Computed values

Compound & Symmetry & System & Theory & Result \\
\hline
Li$_{2}$BaMg$_{10}$ & Fmmm & (110) surface plane & DFT (r2SCAN) & vacuum work function 3.18 eV \\
Sc$_{3}$TaRu$_{4}$ & Im-3m & - & DFT (r2SCAN) & K$_{0}$ 188 GPa \\